DFT results

## rock-salt CdTe (110), 12.9 Å thick layer
LDA results
WF: 5.17 eV
lab value: CdTe (F-43m): work function 5.7 eV (p-type)

## Sb2Se3, Sn-on-Sb substitution in a sheet, on 1 of 14 sublattice sites
GGA-PBEsol results
WF: 5.14 eV

## PdSi2Ti (100) in No. 11, 9.7 Å thick layer
MS2 results
WF: 4.55 eV

## Pt3S8Ta, two-dimensional (2D) nanosheet
WC results
WF: 5.21 eV

## BiMn (11-20) in No. 194, 4.2 Å thick layer
MS2 results
WF: 4.27 eV

## MoSe4Ta, neutral Ta vacancy in a sheet, supercell size: 36 atoms
GGA-PBE results
WF: 5.15 eV

## HfNTi (010) in No. 65, 3.7 Å thick layer
GGA-PBEsol results
WF: 3.78 eV

## PdNiGeSi, (100) film, about 8 Å thick (on the ordered crystal's own axes), with Ta for the outermost Ge
r²SCAN results
WF: 4.37 eV

## PtSeTe (10-10) in No. 164, 10.2 Å thick layer
GGA-PBE results
WF: 4.90 eV

## Se2W, Nb-on-W substitution in a sheet, x_Nb = 25%
r2SCAN+rVV10 results
WF: 5.52 eV

## AuAg3, (0001) film, about 7 Å thick, with Pt for the outermost Ag
GGA-PBE results
WF: 5.72 eV

## CoNiGeSi in Pmc21, (010) surface, 5.8 Å film
GGA-PBEsol results
WF: 4.38 eV

## WC-type NNb (11-20), 8.9 Å thick layer
LDA results
WF: 3.93 eV
lab value: NNb (phase not stated): work function 3.92 eV

## BaCoNiAs2 in I-4m2, (100) surface, 8.1 Å film
GGA-PBE results
WF: 3.54 eV

## AsCu2 (001) in No. 129, 17.8 Å thick layer
GGA-PBE results
WF: 4.75 eV

## L12 Pd3Sn in Pm-3m, (111) surface, 7.0 Å film
GGA-PBE results
WF: 4.69 eV

## In2S4Zn, two-dimensional (2D) nanosheet
GGA-PBE results
remark: doubtful
WF: 6.48 eV

## CN2Nb4 (100) in No. 119, 4.4 Å thick layer
GGA-PBE results
WF: 3.00 eV

## Mo2C in Pbcn, (001) surface, 7.8 Å film
GGA-PBE results
WF: 3.70 eV
lab value: Mo2C (phase not stated): work function 4.74 eV

## MoPt2-type Pt2V (010) in No. 71, 3.8 Å thick layer
GGA-PBEsol results
WF: 5.61 eV

## D019 Ti3Ga in P63/mmc, (0001) surface, 20.7 Å film
LDA results
WF: 4.38 eV

## As2Ru2Sr (100) in No. 139, 4.2 Å thick layer
GGA-PBEsol results
WF: 4.39 eV

## AuPd2 (001) in No. 63, 5.9 Å thick layer
revPBE results
WF: 5.03 eV

## hcp Rh in P63/mmc, (0001) surface, 8.7 Å film
LDA results
WF: 5.52 eV
lab value: Rh (Fm-3m): work function 4.98 eV (thermionic)